According to LAK on r2SCAN geometries, InGaZnO4 (R3m) with W on 4% of the Zn sites (4.9×10²⁰ cm⁻³) (crystal with Ga and Zn in separate layers, periodic array of neutral dopants, at the undoped r2SCAN lattice, site symmetry 3m, no spin-orbit coupling) (remark: not checked against measurements) has a W share of the CB edge of 0.4 % and a difference in conduction band edge energy between spin channels (minority minus majority) of 0.015 eV.